[DFT-PBEsol] Ga2PAs (C2/m): volume per atom = 21.5 Å³/atom